Calculated properties

[DFT-r2SCAN] LaPrMg4 (F-43m), H_i (remark: 4f moments left out): binding energy of a single interstitial H atom = 0.47 eV, volume change on inserting one H atom = 3.4 Å³, M_tot(host cell + one H atom) − M_tot(host cell) = 0.00 μB
[DFT-r2SCAN] ScMn4Al8 (I4/mmm), H_i: binding energy of a single interstitial H atom = -0.11 eV, volume change on inserting one H atom = 1.4 Å³, M_tot(host cell + one H atom) − M_tot(host cell) = 0.00 μB